{"compound": "Mo(110)-(2×1) with 0.5 ML of O in threefold hollow sites", "system": "Cl atom (bonded to Mo, and to 2 Mo of the surface) of intact adsorbed MoOCl4, adsorption density 0.89 nm⁻²", "method": "PBEsol ΔSCF on r2SCAN+rVV10 geometries", "remark": "not checked against measurements; partly dissociated, with a bond stretched by over 18%; at best metastable, as a reacted form is lower", "ΔBE(Cl 2p3/2) vs. Cl bonded to Mo in MoOCl₄(g) (adsorbate-free surface work function Φ added) [eV]": -1.77}